DFT results

Within PBEsol on HSE06 geometries, As on Si's site next to Mg on Si's site in α-quartz SiO2 [P3221] (charge 0, spin 1/2, about C1 symmetry, nucleus: As with 4 O at 1.62 to 1.70 Å, part of the defect, 4.19 Å from the atom with the most spin) (remark: HSE06, which gave the structure, may spread the hole too far; the isotropic part lacks core polarization; in a test radical the isotropic part was over 25% off the all-electron value) is found to have an isotropic ⁷⁵As hyperfine coupling a of -2.39 MHz and an axial ⁷⁵As hyperfine coupling b (A∥ = a + 2b) of 0.11 MHz.
Within DD-PBE0 on HSE06 geometries, the point defect C_i in zinc-blende gallium(III) arsenide (charge +1, spin 1/2, about C2v symmetry, nucleus: As with 4 Ga at 2.36 to 2.48 Å, 3.53 Å from the atom with the most spin, mean of 2 alike) (remark: the isotropic part lacks core polarization) is found to have an isotropic ⁷⁵As hyperfine coupling a of 38.4 MHz and an axial ⁷⁵As hyperfine coupling b (A∥ = a + 2b) of 10.3 MHz.
Within DD-PBE0 on HSE06 geometries, the point defect As_N in wurtzite aluminum nitride (charge +2, spin 1, about Cs symmetry, nucleus: As with 4 Al at 2.31 to 2.49 Å, part of the defect and with the most spin) (remark: the isotropic part lacks core polarization) is found to have an isotropic ⁷⁵As hyperfine coupling a of -0.44 MHz and an axial ⁷⁵As hyperfine coupling b (A∥ = a + 2b) of -105 MHz.